Calculated properties

r²SCAN + spin-orbit coupling predicts that AgAsSe2 (R-3m, #166) (remark: The undoped crystal's own electrons and holes change the coefficient by 10 μV/K or more up to 10¹⁹ per cm³ at 300 K, up to 10²⁰ at 600 K and up to 10²⁰ at 900 K, and the second set's often at heavier doping and lower temperature too. Those values, of which some even have their sign reversed, hang on the gap, and on giving electrons and holes the same relaxation time. r2SCAN usually makes a gap too narrow. HSE06 gives these bands a gap of 0.36 eV) has a 300 K thermoelectric power (TEP) without doping of -39 uV/K, a 600 K thermoelectric power (TEP) without doping of -20 uV/K and a 900 K thermoelectric power (TEP) without doping of -21 uV/K.
DFT (r2SCAN) predicts that MgV2O6 (C2/m, #12) (T = 300 K) has a κL along a of 2.7 W/m·K, a b-axis lattice thermal conductivity of 4.7 W/m·K and a κph ∥ c of 3.4 W/m·K.